Calculations on the fourth intermediate in the aqueous cleavage of the Zr-O bond of ZrF3-OZr(OH)3 (a cluster model of ZrO2) by H2O2 (keeping its O-O bond) (3 further explicit waters, etchant at 1 mol/L, a path on which the metal first binds the new group; at this point: with the bond whole and a new group other than water on the metal) with B3LYP-D4/C-PCM yield a Zr–O distance to the leaving group of 2.379 Å.
With B3LYP-D4/C-PCM, we obtain for the third intermediate in the aqueous cleavage of the Zr-O bond of Zr(OH)2F-OZr(OH)3 (a cluster model of ZrO2) by HF with H3O⁺ (3 further explicit waters, etchant at 1 mol/L, its parts already together, a path on which the metal first binds the new group; at this point: with the bond whole and a new group other than water on the metal) a Zr–O distance to the leaving group of 2.461 Å.